We ran scalar-relativistic CCSD(T) on an isolated system of one neutral carbon atom and one neutral strontium atom (lowest-lying state found, central collision (b = 0), energy in the centre-of-mass frame) (remark: not checked against measurements) and found that its distance of closest approach (at 1000 eV) is 0.3931 Å and its distance of closest approach (at 3000 eV) is 0.2454 Å. When an isolated system of one neutral vanadium atom and one neutral cesium atom (lowest-lying state found, central collision (b = 0), energy in the centre-of-mass frame) is calculated with scalar-relativistic MP2 (remark: not checked against measurements), the distance of closest approach (at 3 eV) is 1.999 Å, the distance of closest approach (at 100 eV) is 1.138 Å, the distance of closest approach (at 300 eV) is 0.873 Å, the distance of closest approach (at 1000 eV) is 0.617 Å and the distance of closest approach (at 3000 eV) is 0.4374 Å.